- RbTl2PaSe4 in P2/m: r2SCAN shifted to the HSE06 gap+SOC calculated onset–gap separation (E_onset − E_gap) 0.75 eV, direct absorption onset at α = 10 μm⁻¹ 2.59 eV, α_dir(589 nm) 3.3 per μm, η_max of an ideal 0.5 μm thick solar cell (direct transitions only) 14.4 %